Computed values

1. copper (Fm-3m), C-H interstitial pair, 108-site supercell, 3.63 Å apart, sharing 1 host neighbour, C beside 6 Cu, H beside 6 Cu: r2SCAN (remark: not checked against measurements) E_bind (> 0 attractive, < 0 repulsive) -0.010 eV
2. 4H-silicon carbide, silicon-site vacancy paired with an oxygen substitutional on carbon, on the hexagonal site of C and the quasi-cubic site of Si, net spin 2 μB at charge 0 and 1 μB at charge -1: r2SCAN mass-weighted displacement ΔQ between charge states 0 and -1 0.67 amu^½ Å, largest shift in atomic position between the relaxed 0 and -1 charge states 0.05 angstrom
3. gas-phase reaction MoF6 + cyclo[NHSiH2NHSiH2] → Mo(cyclo[NSiH2NHSiH2])F5 + HF, second reactant: a molecular model of a silazane ring of two Si; surface modeled: silicon nitride: ωB97X-D3(BJ) (remark: a structure keeps a stray imaginary mode) ΔS of reaction at 1 bar and 298 K -3.4 J/(mol K), reaction zero-point energy change ΔE_ZPE -6.6 kJ/mol
4. amorphous InGaZnO4 of low density (5.53 g/cm³), Ga atom (neighbours O at 1.86, 1.93, 1.94 and 2.10 Å; H at 1.74 Å; nearest metal Zn at 3.14 Å; 1.74 Å from the defect) at interstitial H (charge -1; as H on metal; nearest metals Ga at 1.7 Å, Zn at 1.8 Å, Zn at 2.1 Å, Zn at 3.3 Å and Ga at 3.7 Å): LAK ΔSCF on r2SCAN geometries (remark: not checked against measurements; a learned potential made the glass; usually not the lowest form at this charge; includes a lasting rearrangement of the glass; without the cell's charged background, about 0.2 eV higher per unit of positive charge) Ga 2p core-level shift (CLS) from the mean Ga binding energy in the pristine film -0.15 eV
5. coherently strained Ru on TiN(111) with a full O monolayer where the next N layer would sit, 1 monolayer: r2SCAN+rVV10 (remark: an idealized termination) E_vac − EF 4.95 eV, shortest distance between the first layer and substrate O atoms 2.15 angstrom, Bader charge q per atom, first atomic layer 0.22 e, absolute Hirshfeld spin moment per atom of the top layer 2.63 μ_B, Ed − EF of the surface layer -0.94 eV
6. nickel monoaluminide (Pm-3m), F at a vacancy trap on the Ni sublattice: PBEsol on rescaled r2SCAN geometries (remark: not checked against measurements) log10 of the vacancy concentration per host atom required to trap 50% of the F at 100 °C -29.3, log10 of the vacancy concentration per host atom required to trap 50% of the F at 400 °C -16.6, log10 of the vacancy concentration per host atom required to trap 50% of the F at 800 °C -10.7
7. Si-decorated Σ3(111)/[1-10] coherent twin GB in fcc-Ir, substituting for Ir, 1.3 solute atoms per nm²: PBEsol + SOC + Landauer transport (remark: the same calculation in r2SCAN missed its lab check on pure metals' clean boundaries; may not be converged) excess specific resistance relative to the clean boundary 0.104 fΩ m², ASR (area-specific resistance) 0.241 fΩ m², mean electron reflection probability 30.4 %, Landauer conductance per unit area 1.262 ×10¹⁵ S/m²
8. cubic ceria, silicon substitutional on cerium, with the pure elements as reservoirs: r2SCAN with HSE06 band edges (remark: not checked against measurements) formation energy (EF = Eg/2) 4.84 eV, most stable charge state with the Fermi level at midgap 0.00 e
9. CF3OCH2⁻/CF3OCH3 DEA channel (gas phase, H atom loss with anion rearrangement), parent molecule: methyl trifluoromethyl ether: PBE0-D3(BJ)//ωB97X-D3(BJ) (remark: not checked against measurements) Eth (thermochemical, 0 K) 2.02 eV
10. dissociation of adsorbed CH3NH into adsorbed CH3N and H on the Hf/N-terminated HfN(100) surface: RPBE//rev-vdW-DF2 (remark: the program warned about an electronic state) activation energy from the adsorbed reactant 1.40 eV
11. H-capped InP(001)-2×2, reaction In(CH3)3(g) + H* → In(CH3)2* + CH4(g) (exchange with a surface group; the molecule's C atom bonds to the surface group's H atom, and the rest of the molecule stays on the surface) at a surface P atom, one H on each dimer, 1.39 nm² cell: r2SCAN+rVV10 (remark: not checked against measurements; includes a rearrangement after desorption) desorption energy of the gaseous product -0.42 eV
12. methylated amorphous SiO2 with 2.8 Si-CH3/nm² and 1.4 OH/nm² (model of SiOCH), reaction C-H* + RuO4 → C-(RuO4·H)*, 1.45 nm² cell: optB88-vdW//r2SCAN+rVV10 (remark: r2SCAN+rVV10 missed its lab check on barriers; one patch of a glass that a learned potential made; the slab may have a lower form) apparent barrier (transition state vs. separated reactants) 0.68 eV
13. gas-phase reaction BBr3(PMe3) → BBr3 + PMe3: a collision-limit estimate on ωB97M-V//PBE0-D3(BJ) (remark: not checked against measurements) upper-bound log10 k(p→∞) at 200 °C, with k in s⁻¹ 2.7, upper-bound log10 k(p→∞) at 300 °C, with k in s⁻¹ 5.5, upper-bound log10 k(p→∞) at 400 °C, with k in s⁻¹ 7.4
14. Zn2SiO4 in the amorphous state, reaction Si-O + H2O → Si-OH + H-O of one molecule with one Si-O bond, at one 1.6 Å bond picked for a low transition state, with the attacked Si bonded to 4 O, and the leaving O to 1 Si and 1 Zn at an angle of 109° to the bond: transition-state theory on r2SCAN+rVV10 (remark: not checked against measurements; a learned potential made the glass; other bonds change too; may be several orders of magnitude too high; the search is unsure in glasses with a metal; the highest of 2 saddles; includes the molecule's move from another atom, where it may react more easily; no tunnelling or back reaction) log10 of the first-order rate constant in s⁻¹ at 25 °C for a molecule adjacent to the bond 0.2
15. β-ZrF4 (100) surface, reaction Zr(dmae)* + F* + Hdmae(g) → Zr(dmae)2* + HF(g) (dmae = 2-dimethylaminoethoxide) at a top Zr atom (originally bonded to 6 F), 1.54 nm² cell: RPBE//r2SCAN+rVV10 (remark: not checked against measurements; a state may be metastable) ΔE_uptake of the ligand 1.18 eV
16. gas-phase bond fission of AlClBr yielding AlCl + Br: B2GP-PLYP-D3(BJ)//ωB97X-D3(BJ) (remark: not checked against measurements) BDE(0 K) 2.34 eV
17. bare (110) face of tungsten, full inhibitor layer of acetic acid (bound by AcOH → C2H3O2* + ½ H2), 1.48 nm² cell, 7.4 molecules per nm²: RPBE//r2SCAN+rVV10 (remark: r2SCAN+rVV10 missed its lab check on layers' densities and losses) mean energy of reaction per molecule -0.85 eV, reaction energy for refilling the vacancy left by the most weakly bound molecule 1.55 eV
18. gaseous Ta4F20 in the saturated vapor over solid Ta4F20, molecular crystal, space group C2/m, 1 formula unit per primitive cell: PBE0-D4//rev-vdW-DF2 (remark: the same calculation in rev-vdW-DF2 missed its lab check on differences between like compounds; melting and decomposition are ignored; a very soft mode may overstate the entropy and pressure) vapor mole fraction yi at P_sat = 1 Torr 1
19. monoclinic HfO2 (P21/c), Li on Hf's site, net spin 1 μB at charge -2 and 0 μB at charge -3: HISS (remark: one charge is never the lowest (negative U); such values missed their lab check) relaxation energy in charge state -2, from the equilibrium geometry of charge state -3 1.56 eV, dimensionless Huang–Rhys coupling constant S for the defect relaxing in charge state -2 from its charge -3 geometry 42, ħΩ (charge -2, -2/-3 configuration coordinate) 33 meV, relaxation energy in charge state -3, from the equilibrium geometry of charge state -2 1.65 eV, dimensionless Huang–Rhys coupling constant S for the defect relaxing in charge state -3 from its charge -2 geometry 40, ħΩ (charge -3, -2/-3 configuration coordinate) 37 meV
20. gaseous Al(CH3)ClI: PBE0-D3(BJ) Al-L bond length (L = C donor atom, central Al) 1.93 angstrom, Al-L bond length (L = Cl donor atom, central Al) 2.093 angstrom, Al-L bond length (L = I donor atom, central Al) 2.465 angstrom, q_IAO(Al) of the central atom 0.91 e, Bader charge of the central Al atom 2.28 e
21. hydroxylated monoclinic ZrO2(-111) surface bearing 4.5 bridging OH/nm², after 3.0 OH/nm² were substituted by Br, reaction OH(surface) + HBr(g) → Br(surface) + H2O(g), 1.33 nm² cell: r2SCAN+rVV10 (remark: not checked against measurements) integral reaction energy at this coverage, averaged from zero coverage -0.55 eV, mean reaction energy between 1.5 nm⁻² and this coverage -0.38 eV
22. ruthenium monosilicide (Pm-3m), oxygen interstitial, another low site, O next to 2 Si and 2 Ru, 1.60 Å from the nearest ideal Si site: r2SCAN (remark: rough, from a coarse k-mesh) relaxation volume 12.3 Å3
23. gas-phase fragmentation of PHCl⁺ to H⁺ and neutral PCl: ωB97M-V//ωB97X-D3(BJ) (remark: not checked against measurements) dissociation energy at 0 K 7.57 eV
24. gallium nitride, nitrogen-site vacancy, net spin 1 μB at charge +2 and 0 μB at charge +1: HSE06 + one-dimensional multiphonon theory (remark: one charge is never the lowest (negative U); depends on where the coupling is taken; such values missed their lab check badly, and real capture can be far faster) direct MPE hole capture cross section at room temperature (initial charge +1) 5.2e-20 cm², direct MPE hole capture cross section at 150 K (initial charge +1) 4.6e-21 cm², direct MPE hole capture cross section at 450 K (initial charge +1) 1.5e-19 cm², hole capture coefficient Cp at room temperature by direct multiphonon capture, initial charge state +1 5.2e-13 cm³/s, local Arrhenius activation energy of the cross-section for capturing a hole at charge +1, near 300 K 0.08 eV
25. a-In-Ga-O (cation ratio In:Ga = 3:1), In atom (bonded to 5 O at 2.06 to 2.21 Å), defect-free, quenched sample 1: LAK on r2SCAN geometries (remark: such values missed their lab check, which had only other elements; a learned potential made the glass) indium-115 quadrupolar coupling C_Q -222 MHz
26. H2S adsorbed on diamond(111), with one H on each top C atom, coverage 1.14 per nm², intact: r2SCAN+rVV10 (remark: not checked against measurements) adsorption energy, negative when adsorption is favourable -0.15 eV
27. gaseous Ru(CO)2(NMe3), name: dicarbonyl(trimethylamine)ruthenium: ωB97M-V//ωB97X-D3(BJ) (remark: not checked against measurements) adiabatic electron affinity EA_ad 0.42 eV
28. Co(CH3NC(CH2)NCH3)(Me-amd) adsorbed on Si-terminated CoSi2(111), Me-amd: N,N'-dimethylacetamidinate: RPBE//rev-vdW-DF2 (remark: the same calculation in rev-vdW-DF2 missed its lab check) formation energy w.r.t. Co(s) + CH4(g) + NH3(g) + H2(g) 10.78 eV
29. the gas-phase dissociative ionization e⁻ + Ge(NH2)4 → Ge(NH2)3⁺ + NH2 + 2 e⁻: PBE0-D3(BJ)//ωB97X-D3(BJ) (remark: not checked against measurements) Eth (thermochemical, 0 K) 9.69 eV
30. W native oxide, modeled as a-WO3 with 4.1 OH/nm², reaction O-H* + Ru(C6H6)(chd) → O-Ru(C6H6)(chd·H)* (Ru(C6H6)(chd) = (benzene)(1,3-cyclohexadiene)ruthenium), 1.46 nm² cell: rev-vdW-DF2//r2SCAN+rVV10 (remark: r2SCAN+rVV10 missed its lab check on barriers; a lower path may exist; one patch of a glass that a learned potential made; the saddle may be that of another motion) reaction barrier from the adsorbed state 0.34 eV, apparent barrier (transition state vs. separated reactants) -0.52 eV
31. gaseous InH3(PMe3), name: trihydrido(trimethylphosphine)indium: r2SCAN-D4//ωB97X-D3(BJ) (remark: not checked against measurements; the ion is at best metastable) vertical detachment energy of the anion (weakly bound fragments) 1.55 eV
32. hydroxylated α-Al2O3(0001), with 15.3 bridging OH per nm², C atom (in C9H17N2Zr; bonded to 3 H and N; one of 4 alike) of the adsorbed product of the step O-H* + ZrCp(NMe2)3 → O-Zr(C5H5)(NMe2)2* + HNMe2, coverage 0.73 per nm²: PBEsol ΔSCF on r2SCAN+rVV10 geometries (remark: its lab check passed, but had no case like this; the product may have lower forms) EB(C 1s) (adsorbate-free surface E_vac = 0, calibrated to one experimental line) 289.32 eV